gaseous SiF3(iPr-amd), name: (N,N'-diisopropylacetamidinato)trifluorosilane
functional: G0W0@ωB97X-D3(BJ)//ωB97X-D3(BJ)
negative of the energy of occupied level 19 relative to vacuum, counted from the highest, degenerate levels grouped: 16.4 eV
negative of the energy of occupied level 20 relative to vacuum, counted from the highest, degenerate levels grouped: 16.5 eV
negative of the energy of occupied level 21 relative to vacuum, counted from the highest, degenerate levels grouped: 17.2 eV
negative of the energy of occupied level 22 relative to vacuum, counted from the highest, degenerate levels grouped: 17.7 eV
negative of the energy of occupied level 23 relative to vacuum, counted from the highest, degenerate levels grouped: 18.0 eV
negative of the energy of occupied level 24 relative to vacuum, counted from the highest, degenerate levels grouped: 19.1 eV

gaseous Si(CH2Ph)Cl3, name: (benzyl)trichlorosilane
functional: G0W0@ωB97X-D3(BJ)//ωB97X-D3(BJ)
remark: not checked against measurements
negative of the energy of occupied level 19 relative to vacuum, counted from the highest, degenerate levels grouped: 22.3 eV
negative of the energy of occupied level 20 relative to vacuum, counted from the highest, degenerate levels grouped: 23.8 eV
negative of the energy of occupied level 21 relative to vacuum, counted from the highest, degenerate levels grouped: 24.5 eV
negative of the energy of occupied level 22 relative to vacuum, counted from the highest, degenerate levels grouped: 25.3 eV
negative of the energy of occupied level 23 relative to vacuum, counted from the highest, degenerate levels grouped: 26.4 eV
negative of the energy of occupied level 24 relative to vacuum, counted from the highest, degenerate levels grouped: 26.6 eV

gaseous CrCp(NH2), name: amido(cyclopentadienyl)chromium
functional: G0W0@ωB97X-D3(BJ)//ωB97X-D3(BJ)
remark: not checked against measurements
negative of the energy of occupied level 19 relative to vacuum, counted from the highest, degenerate levels grouped: 25.1 eV
negative of the energy of occupied level 20 relative to vacuum, counted from the highest, degenerate levels grouped: 27.0 eV

gaseous RhCp(C2H4)(CO), name: carbonyl(cyclopentadienyl)(ethylene)rhodium
functional: G0W0@ωB97X-D3(BJ)//ωB97X-D3(BJ)
remark: not checked against measurements
negative of the energy of occupied level 19 relative to vacuum, counted from the highest, degenerate levels grouped: 18.4 eV
negative of the energy of occupied level 20 relative to vacuum, counted from the highest, degenerate levels grouped: 19.2 eV
negative of the energy of occupied level 21 relative to vacuum, counted from the highest, degenerate levels grouped: 22.7 eV
negative of the energy of occupied level 22 relative to vacuum, counted from the highest, degenerate levels grouped: 23.9 eV
negative of the energy of occupied level 23 relative to vacuum, counted from the highest, degenerate levels grouped: 27.2 eV
negative of the energy of occupied level 24 relative to vacuum, counted from the highest, degenerate levels grouped: 34.1 eV

gaseous CuF(NH2), name: amidofluorocopper
functional: G0W0@ωB97X-D3(BJ)//ωB97X-D3(BJ)
remark: not checked against measurements
negative of the energy of occupied level 19 relative to vacuum, counted from the highest, degenerate levels grouped: 27.2 eV
negative of the energy of occupied level 20 relative to vacuum, counted from the highest, degenerate levels grouped: 28.0 eV
negative of the energy of occupied level 21 relative to vacuum, counted from the highest, degenerate levels grouped: 33.4 eV

gaseous Ni(dmap)2, name: bis(1-dimethylamino-2-propoxo)nickel
functional: G0W0@ωB97X-D3(BJ)//ωB97X-D3(BJ)
remark: not checked against measurements
negative of the energy of occupied level 19 relative to vacuum, counted from the highest, degenerate levels grouped: 14.9 eV
negative of the energy of occupied level 20 relative to vacuum, counted from the highest, degenerate levels grouped: 15.3 eV
negative of the energy of occupied level 21 relative to vacuum, counted from the highest, degenerate levels grouped: 15.8 eV
negative of the energy of occupied level 22 relative to vacuum, counted from the highest, degenerate levels grouped: 16.5 eV
negative of the energy of occupied level 23 relative to vacuum, counted from the highest, degenerate levels grouped: 16.7 eV
negative of the energy of occupied level 24 relative to vacuum, counted from the highest, degenerate levels grouped: 18.5 eV

gaseous SiH2(NsBu2), name: (di-sec-butylamido)dihydridosilicon
functional: G0W0@ωB97X-D3(BJ)//ωB97X-D3(BJ)
remark: not checked against measurements
negative of the energy of occupied level 19 relative to vacuum, counted from the highest, degenerate levels grouped: 16.2 eV
negative of the energy of occupied level 20 relative to vacuum, counted from the highest, degenerate levels grouped: 17.1 eV
negative of the energy of occupied level 21 relative to vacuum, counted from the highest, degenerate levels grouped: 18.7 eV
negative of the energy of occupied level 22 relative to vacuum, counted from the highest, degenerate levels grouped: 19.5 eV
negative of the energy of occupied level 23 relative to vacuum, counted from the highest, degenerate levels grouped: 20.7 eV
negative of the energy of occupied level 24 relative to vacuum, counted from the highest, degenerate levels grouped: 21.2 eV